Computed values

According to DFT (r2SCAN), MgY2Ni4Si3 (P-4m2) has a volume of 15.4 Å³ per atom.

According to PET-OMAD-S (machine-learned potential), SnGe3Pb6 (I-4m2) has a volume of 34.8 Å³ per atom.

At the EAM (force field) level, Pt2Cu (Fd-3m) shows a volume of 14.5 Å³ per atom.

According to DFT-LDA, ScPt6Ag (P4/mmm) (under biaxial strain of -0.8% in the (001) plane) has a volume of 14.9 Å³ per atom.

At the r2SCAN+D3(BJ) level, GeBi6Te10 (R-3m) shows a volume of 33.9 Å³ per atom.

According to PET-MAD-S 1.6 (machine-learned potential), SnC8Si3 (P3m1) has a volume of 9.7 Å³ per atom.

At the rigid-ion Morse (force field) level, ScCr2AlO6 (R3) shows a volume of 9.9 Å³ per atom.

At the DFT (PBEsol) level, IrMn7 (Fm-3m) (remark: doubtful) shows a volume of 11.1 Å³ per atom.